dissociation of adsorbed HCOOH to adsorbed COOH and H on Rh(111) with 1.3 preadsorbed acetylacetonate ligands per nm², 1.57 nm² cell, acac: acetylacetonate / optB88-vdW//rev-vdW-DF2 (remark: the same calculation in rev-vdW-DF2 missed its lab check on clean surfaces' barriers; any barrier to entering the layer is left out) / TS energy vs. gas-phase reactant -0.30 eV
elementary step H$_2$O* ⟶ OH* + H* on an Ir(111) surface precovered with hexafluoroacetylacetonate at 1.9 nm⁻², 1.61 nm² cell, hfac: hexafluoroacetylacetonate / rev-vdW-DF2 (remark: this method missed its lab check on clean surfaces' barriers; the layer rearranges into a higher form than its reference, and a lower one may exist; any barrier to entering the layer is left out) / TS energy vs. gas-phase reactant 0.18 eV
the reaction Ru(cod)(CO)3* → Ru(cyclo[CCH2CH2CHCHCH2CH2CH])(CO)3* + H* on Ru(0001) precovered with 1.3 cod per nm², 1.59 nm² cell, cod: 1,5-cyclooctadiene / rev-vdW-DF2 (remark: this method missed its lab check on clean surfaces' barriers; only an estimate, as no saddle converged) / TS energy vs. gas-phase reactant -3.51 eV / transition-state energy relative to that on the clean surface, both referenced to the gas phase 0.24 eV
loss of one H atom from adsorbed CH$_3$CH$_2$OH to the Mo(110) surface, leaving CH$_3$CHOH* and H*, at a C$_6$H$_6$ precoverage of 1.7 per nm², surface cell area 1.75 nm² / optB88-vdW//rev-vdW-DF2 (remark: the same calculation in rev-vdW-DF2 missed its lab check on clean surfaces' barriers; any barrier to entering the layer is left out) / TS energy vs. gas-phase reactant -0.12 eV
the reaction SiH3N(CH3)2* → SiH2N(CH3)2* + H* on Si-terminated IrSi(011) (axes b < a < c) precovered with 7.6 Cl per nm², 1.57 nm² cell / RPBE//rev-vdW-DF2 (remark: the layer rearranges into a higher form than its reference, and a lower one may exist; any barrier to entering the layer is left out) / TS energy vs. gas-phase reactant 2.20 eV
the reaction AlH(CH3)2* → AlH(CH3)* + CH3* on Al-terminated RuAl(100) precovered with 2.5 (EtCp) per nm², 1.61 nm² cell / RPBE//rev-vdW-DF2 (remark: the barrier may be too high, as the path starts above the reactants' lowest state; the layer rearranges into a higher form than its reference, and a lower one may exist; the search may have missed a lower arrangement of the layer; the barrier may be too low, as DFT didn't follow the whole path) / TS energy vs. gas-phase reactant 2.09 eV